DFT results

Compound & Space group & Functional & Result \\
\hline
Fe2 Pd1 Rh3 & No. 123 & r2SCAN + spin-orbit coupling & MAE density -0.20 MJ/m³; magneto-crystalline anisotropy energy E_MCA -0.052 meV per magnetic atom \\
CaMgCo2Ge2 & P-3m1 & r2SCAN + spin-orbit coupling & MAE density 0.056 MJ/m³; magneto-crystalline anisotropy energy E_MCA 0.018 meV per magnetic atom \\
Mn3Si & Pmm2 & r2SCAN + spin-orbit coupling & MAE density 0.0007 MJ/m³; magneto-crystalline anisotropy energy E_MCA 0.0001 meV per magnetic atom \\
Cr3 Ga1 Rh4 & No. 139 & r2SCAN + spin-orbit coupling & MAE density -2.70 MJ/m³; magneto-crystalline anisotropy energy E_MCA -0.61 meV per magnetic atom \\
Br4 Mn1 Sn1 & No. 12 & r2SCAN + spin-orbit coupling & MAE density 0.0003 MJ/m³; magneto-crystalline anisotropy energy E_MCA 0.0004 meV per magnetic atom \\
Fe1 O6 Ra1 Te1 & No. 149 & r2SCAN + spin-orbit coupling & MAE density 1.19 MJ/m³; magneto-crystalline anisotropy energy E_MCA 1.0 meV per magnetic atom; μ₀H_a 9.0 T; magnetic hardness parameter κ 3.66; BH_max limit 22 kJ/m³ \\
Mn2Au8Zn & C2/m & r2SCAN + spin-orbit coupling & MAE density 0.030 MJ/m³; magneto-crystalline anisotropy energy E_MCA 0.017 meV per magnetic atom \\
S2 V3 & No. 139 & r2SCAN + spin-orbit coupling & MAE density 0.050 MJ/m³; magneto-crystalline anisotropy energy E_MCA 0.0077 meV per magnetic atom \\
Co1 Hf3 N1 & No. 63 & r2SCAN + spin-orbit coupling & MAE density 0.32 MJ/m³; magneto-crystalline anisotropy energy E_MCA 0.16 meV per magnetic atom \\
Au1 F6 Ru1 & No. 12 & r2SCAN + spin-orbit coupling & MAE density 0.22 MJ/m³; magneto-crystalline anisotropy energy E_MCA 0.15 meV per magnetic atom \\
Fe4Ni15Al & P4/mmm & r2SCAN + spin-orbit coupling & MAE density -0.10 MJ/m³; magneto-crystalline anisotropy energy E_MCA -0.0078 meV per magnetic atom \\
B2 Co1 Mg2 Rh5 & No. 127 & r2SCAN + spin-orbit coupling & MAE density -0.33 MJ/m³; magneto-crystalline anisotropy energy E_MCA -0.26 meV per magnetic atom \\
Ni1 Pt1 & No. 141 & r2SCAN + spin-orbit coupling & MAE density -6.41 MJ/m³; magneto-crystalline anisotropy energy E_MCA -1.1 meV per magnetic atom \\
MnPt5Sn & P4/mmm & r2SCAN + spin-orbit coupling & MAE density 2.44 MJ/m³; magneto-crystalline anisotropy energy E_MCA 1.8 meV per magnetic atom; μ₀H_a 14 T; magnetic hardness parameter κ 4.04; BH_max limit 37 kJ/m³ \\
Cr1 Ni12 V3 & No. 123 & r2SCAN + spin-orbit coupling & MAE density 0.015 MJ/m³; magneto-crystalline anisotropy energy E_MCA 0.0041 meV per magnetic atom \\
Fe3 La2 Ni1 & No. 166 & r2SCAN + spin-orbit coupling & MAE density -0.064 MJ/m³; magneto-crystalline anisotropy energy E_MCA -0.014 meV per magnetic atom \\
Fe13Zn3 & Amm2 & r2SCAN + spin-orbit coupling & MAE density 0.035 MJ/m³; magneto-crystalline anisotropy energy E_MCA 0.0033 meV per magnetic atom \\
Fe1 Ni5 & No. 38 & r2SCAN + spin-orbit coupling & MAE density 0.22 MJ/m³; magneto-crystalline anisotropy energy E_MCA 0.015 meV per magnetic atom; μ₀H_a 0.47 T; magnetic hardness parameter κ 0.45; BH_max limit 259 kJ/m³ \\
Cr2GeC MAX phase & - & r2SCAN + spin-orbit coupling & MAE density -0.13 MJ/m³; magneto-crystalline anisotropy energy E_MCA -0.020 meV per magnetic atom \\
Ni3 Pd1 Pt3 & No. 148 & r2SCAN + spin-orbit coupling & MAE density -0.53 MJ/m³; magneto-crystalline anisotropy energy E_MCA -0.10 meV per magnetic atom \\
Co1 Hf5 Zn4 & No. 123 & r2SCAN + spin-orbit coupling & MAE density 0.66 MJ/m³; magneto-crystalline anisotropy energy E_MCA 0.71 meV per magnetic atom \\
Hf3Zr3MnSb2 & P-62m & r2SCAN + spin-orbit coupling & MAE density 0.56 MJ/m³; magneto-crystalline anisotropy energy E_MCA 0.68 meV per magnetic atom \\
Ti3MoMn4 & P4/mmm & r2SCAN + spin-orbit coupling & MAE density -0.054 MJ/m³; magneto-crystalline anisotropy energy E_MCA -0.018 meV per magnetic atom \\
Cu1 Ni6 Zn1 & No. 187 & r2SCAN + spin-orbit coupling & MAE density -0.056 MJ/m³; magneto-crystalline anisotropy energy E_MCA -0.0051 meV per magnetic atom \\